DFT results

Within HSE, ordered Ga0.75Al0.25P0.25As0.75 in Pmm2 is found to have an E_f of -0.5 eV atom⁻¹.

Within SOGGA, V5Mn4Cu in P4/mmm (remark: doubtful: it includes the strain energy of another functional's geometry) is found to have an E_f of -0.2 eV atom⁻¹.

BiLaO2 in R-3m was studied in r²SCAN, where its E_f equals -2.5 eV atom⁻¹.

Within r²SCAN, Ga3Cr4Hf in P4/mmm is found to have an E_f of 0.0 eV atom⁻¹.